formula & symmetry & theory & product of resistivity and electron mean free path along the least favourable axis [×10⁻¹⁶ Ω m²] \\
\hline
Li$_3$Cu$_4$Ga$_2$ & P$\bar{3}$m1, No. 164 & DFT-r2SCAN & 12.7 \\